Calculated properties

Formula, Space group, Case, Method, Remark, Result
CsYCdTe3, Cmcm, -, r²SCAN+rVV10, -, "rms displacement at 298 K (Cs, a) 0.150 Å; rms displacement at 298 K (Cs, b) 0.145 Å; rms displacement at 298 K (Cs, c) 0.186 Å; rms displacement at 298 K (Y, a) 0.104 Å; rms displacement at 298 K (Y, b) 0.135 Å; rms displacement at 298 K (Y, c) 0.107 Å"
CuZnV2O7, C2, -, r²SCAN and HSE06, signs depend on the cell's orientation, piezoelectric strain coefficient (d14) -4.4 pC/N; piezoelectric strain coefficient (d16) 5.0 pC/N; piezoelectric strain coefficient (d21) -3.2 pC/N; piezoelectric strain coefficient (d22) 0.1 pC/N; piezoelectric strain coefficient (d23) -0.1 pC/N; piezoelectric strain coefficient (d25) -2.6 pC/N
AuSb2S2, P21/m, -, HSE06 with spin–orbit coupling, -, undoped carriers of each sign (300 K) 3.4e+21 per cm³; undoped carriers of each sign (600 K) 3.4e+21 per cm³; undoped carriers of each sign (900 K) 3.4e+21 per cm³
SrLaAsTe, R3m, at 300 K, r²SCAN+rVV10, -, median free path (heat carriers) 32 nm; median speed (heat carriers) 1.8 km/s; median lifetime (heat carriers) 17 ps
Ba2ErRuO6, Fm-3m, -, r²SCAN and HSE06, -, strongest infrared line 536 cm-1; strongest infrared line's intensity 6604 km/mol; total infrared intensity 12705 km/mol; highest polar longitudinal frequency 718 cm-1
Mg2ZnS3, Cc, valence-band holes, HSE06 with spin–orbit coupling, -, Seebeck coefficient at 600 K (doping 1e+18 per cm³) 743 μV/K; Seebeck coefficient at 600 K (doping 1e+19 per cm³) 544 μV/K; Seebeck coefficient at 600 K (doping 1e+20 per cm³) 348 μV/K; Seebeck coefficient at 600 K (doping 1e+21 per cm³) 164 μV/K
ordered Mg0.5Cd0.5Te, P3m1, -, HSE06 with spin–orbit coupling, -, "undoped Seebeck coefficient (a, 900 K) -614 μV/K; undoped Seebeck coefficient (c, 900 K) -172 μV/K"
YCrOTe2, C2/m, -, r²SCAN, -, rms displacement along one axis at 298 K (Y) 0.091 Å; rms displacement along one axis at 298 K (Cr) 0.089 Å; rms displacement along one axis at 298 K (O) 0.087 Å; rms displacement along one axis at 298 K (Te) 0.091 Å
La3AuO6, P2/m, n-type conduction, r²SCAN with spin–orbit coupling, -, highest power factor over relaxation time (300 K) 6.9 ×10¹⁰ W/(m K² s); highest power factor over relaxation time (600 K) 16 ×10¹⁰ W/(m K² s); highest power factor over relaxation time (900 K) 24 ×10¹⁰ W/(m K² s)
PbSe2, I4/mcm, -, r²SCAN+rVV10, -, bulk modulus 53 GPa
Ta4NiP, P4/mcc, -, r²SCAN, -, "rms displacement at 298 K (Ta, c) 0.059 Å; rms displacement at 298 K (Ta, perpendicular to c) 0.056 Å; rms displacement at 298 K (Ni, c) 0.053 Å; rms displacement at 298 K (Ni, perpendicular to c) 0.058 Å; rms displacement at 298 K (P, c) 0.062 Å; rms displacement at 298 K (P, perpendicular to c) 0.061 Å"
La2NSeF, C2/m, at T = 300 K, r²SCAN, -, median free path (heat carriers) 22 nm; median speed (heat carriers) 2.0 km/s; median lifetime (heat carriers) 10 ps
CsNdS2, P63/mmc, -, r²SCAN+rVV10, -, mean phonon frequency (Cs) 66 cm-1; mean phonon frequency (Nd) 110 cm-1; mean phonon frequency (S) 206 cm-1
SrLaAl3O7, Cmm2, -, r²SCAN, -, refractive indices for light polarised (along a) 1.743; refractive indices for light polarised (along b) 1.781; refractive indices for light polarised (along c) 1.761
WO2F2, Pmc21, -, r²SCAN+rVV10 and r²SCAN, -, strongest Raman line 831 cm-1; strongest Raman line percent of area 38; strongest Raman line efficiency 730 ×10⁻⁹ per cm per sr; total Raman efficiency 1900 ×10⁻⁹ per cm per sr; mean electronic permittivity 2.64
YNbO4, P2/c, at T = 300 K, r²SCAN, -, lattice thermal conductivity (a) 7.1 W/(m K); lattice thermal conductivity (b) 5.5 W/(m K); lattice thermal conductivity (c) 7.3 W/(m K)